Computed values

Ba$_2$SeS$_2$ (Cmc2$_1$)
functional: WC
energy of mixing from Ba2Se3 and Ba2S3 in the Cmc21 structure: -1.607 meV/atom